DFT results

Q: What does r2SCAN ΔSCF on r2SCAN+rVV10 geometries give for a Br atom (bonded to Br, and to N of the surface; accepting an H bond from N) of intact adsorbed Br2 on NH₂/NH-terminated β-Si₃N₄(0001) with 6.0 NH₂ nm⁻² and 6.0 NH nm⁻² (at a coverage of 0.67/nm²) (remark: its lab check passed, but had no case like this; less sure, as electrons probably drifted into a level that the hole pulls down)?
A: The Br 3d5/2 XPS peak position on a binding-energy scale zeroed at the adsorbate-free surface's vacuum level and calibrated with one measured line is 73.84 eV.

Task: estimate the rev-vdW-DF2 result for solid Al2(C7H10F6NO2)2(Me)4 (C7H10F6NO2 has SMILES COCCNCC([O-])(C(F)(F)F)C(F)(F)F) (molecular crystal, SG P21/c, 2 f.u./primitive cell, hypothetical packing modeled on the In analog) (remark: this method missed its lab check on differences between like compounds; melting and decomposition are ignored; this method overstates metal-organics' vapor pressures, on average over tenfold; this functional's sublimation energies depend on the pseudopotentials).
Answer: log10(p_vap/Pa) at 0 °C -1.3, log10(p_vap/Pa) at 25 °C 0.4, log10(p_vap/Pa) at 50 °C 1.7, log10(p_vap/Pa) at 100 °C 3.9 and sublimation temperature at 1 Torr vapor pressure 331 K

Task: estimate the transition-state theory on rev-vdW-DF2//r2SCAN+rVV10 result for dicarbonyl(cyclopentadienyl)cobalt adsorbed on SiOCH model surface of methylated a-SiO₂ (2.8 Si-CH₃/nm², 1.4 OH/nm²) (surface cell area 1.45 nm²) (remark: not checked against measurements; one patch of a glass that a learned potential made; the slab may have a lower form).
Answer: Arrhenius activation energy for molecular desorption (250 °C) 0.51 eV, log10 k_des (k_des in s⁻¹) for desorption of the intact molecule at 150 °C 11.4 and log10 k_des (k_des in s⁻¹) for desorption of the intact molecule at 250 °C 12.6

Task: estimate the r2SCAN meta-GGA result for an O atom (neighbours In at 2.07 Å (which has 5 O), In at 2.09 Å (6 O), In at 2.20 Å (6 O); 3.6 Å from the defect) at an O vacancy (charge 0; the missing O was bonded to 2 In, 1 Ga and 1 Zn; nearest metals In at 1.6 Å, In at 2.0 Å, Zn at 2.5 Å, Ga at 2.8 Å and Zn at 3.6 Å) in a-InGaZnO (In:Ga:Zn = 5:1:3) (remark: not checked against measurements; a learned potential made the glass; with the core hole its sign may differ).
Answer: initial-state O 1s core-level shift (CLS) from the mean O binding energy in the defect-free film -0.22 eV and O 1s binding energy shift in the initial-state approximation, relative to the same atom without the defect -0.48 eV

Q: What does r2SCAN meta-GGA give for an O atom (bonded to 2 Ga and 1 Zn; 3.39 Å from the defect) at interstitial H (charge -1; as a hydroxyl; nearest metals Ga at 2.6 Å, In at 2.7 Å, In at 2.7 Å, In at 2.9 Å and Zn at 3.0 Å) in low-density a-InGaZnO₄ model with ρ = 5.24 g·cm⁻³ (remark: not checked against measurements; a learned potential made the glass; metals trap two of the electrons, and in HSE06 such forms are almost never as stable as charge +1; includes a lasting rearrangement of the glass; without the cell's charged background, about 0.2 eV higher per unit of positive charge; with the core hole its sign may differ)?
A: The initial-state O 1s core-level shift (CLS) from the mean O binding energy in the defect-free film is 0.45 eV and the O 1s binding energy shift in the initial-state approximation, relative to the same atom without the defect is 0.06 eV.

Q: What does r2SCAN with HSE06 band edges give for Mn incorporated on the Ga sublattice in corundum-type Ga₂O₃ (remark: this method missed its lab check on levels)?
A: The no-phonon line energy for hole trapping by the defect in charge state 0 is 3.04 eV, the structural relaxation energy after a defect of charge 0 captures a hole is 1.15 eV, the mean phonon energy of the q → q + 1 hole-capture transition with q = 0 is 64 meV, the lower limit on the Huang–Rhys factor for hole capture by a center of charge 0 is 17.9, the classical hole capture barrier from the configuration coordinate diagram (initial charge 0) is 0.78 eV and the spectral width of the emission at T = 300 K (h⁺ capture, initial q = 0) is 0.69 eV.

Task: estimate the rev-vdW-DF2 result for the reaction CFO* → CO* + F* on Ru(0001) (remark: this method missed its lab check).
Answer: activation barrier relative to the adsorbed reactant 0.30 eV

Task: estimate the harmonic transition-state theory on r2SCAN+rVV10//rev-vdW-DF2 result for the reaction Zr(N(CH3)2)2* → Zr(CH3NCH2)(N(CH3)2)* + H* on Si-terminated ZrSi2(021) (axes c < a < b) (remark: the same calculation in rev-vdW-DF2 missed its lab check on barriers; the barrier may be too low, as DFT didn't follow the whole path).
Answer: log10(k1/s⁻¹), forward step, T = 200 °C 2.6, log10(k1/s⁻¹), forward step, T = 300 °C 4.4, log10(k1/s⁻¹), forward step, T = 400 °C 5.6 and log₁₀(k_−1/s⁻¹), reverse step, per site with θ = 1 for each reacting adsorbate, T = 300 °C 0.9